r²SCAN+U predicts that MnZrSnO$_{6}$ (#102) has a vibrational free energy (50 K) of 72 meV/atom, a vibrational free energy (100 K) of 71 meV/atom, a vibrational free energy (200 K) of 63 meV/atom, a vibrational free energy (298 K) of 50 meV/atom, a vibrational free energy (600 K) of -28 meV/atom and a vibrational free energy (1000 K) of -186 meV/atom.

r²SCAN+rVV10 gives ordered Cd$_{0.5}$Zn$_{0.5}$SnSb$_{2}$ (#82) a vibrational free energy (50 K) of 21 meV/atom, a vibrational free energy (100 K) of 14 meV/atom, a vibrational free energy (200 K) of -14 meV/atom, a vibrational free energy (298 K) of -53 meV/atom, a vibrational free energy (600 K) of -217 meV/atom and a vibrational free energy (1000 K) of -495 meV/atom.

r²SCAN+rVV10 predicts that BaAu$_{2}$SiS$_{4}$ (#23) has a vibrational free energy (50 K) of 37 meV/atom, a vibrational free energy (100 K) of 31 meV/atom, a vibrational free energy (200 K) of 9 meV/atom, a vibrational free energy (298 K) of -23 meV/atom, a vibrational free energy (600 K) of -162 meV/atom and a vibrational free energy (1000 K) of -405 meV/atom.

r²SCAN+U predicts that Sr$_{3}$CoRhO$_{6}$ (#15) has a vibrational free energy (50 K) of 53 meV/atom, a vibrational free energy (100 K) of 51 meV/atom, a vibrational free energy (200 K) of 40 meV/atom, a vibrational free energy (298 K) of 20 meV/atom, a vibrational free energy (600 K) of -81 meV/atom and a vibrational free energy (1000 K) of -271 meV/atom.